Computed values

r2SCAN run on CaLa2Rh4Ga3 in P-4m2 finished: nearest-neighbour Rh–Ga distance = 2.48 Å, nearest-neighbour Ca–Rh distance = 2.72 Å, nearest-neighbour La–Rh distance = 3.26 Å
r²SCAN shifted to the HSE06 gap run on RbReF6 in R-3m finished: computed E_onset − Eg = 0.14 eV, threshold energy for direct absorption of 10 per micrometer = 6.28 eV, linear absorption coefficient (direct transitions, 589 nm) = 2.7 per μm, ideal solar cell efficiency for a 0.5 μm thick absorber with direct absorption only = 6.1 %
r²SCAN+rVV10 run on La5Np2S12 in C2/m finished: nearest-neighbour Np–S distance = 2.58 Å, nearest-neighbour La–S distance = 2.81 Å
r2SCAN run on Ba2SrAu6 in P6/mmm finished: ρλ figure of merit along the worst transport axis = 37.2 ×10⁻¹⁶ Ω m²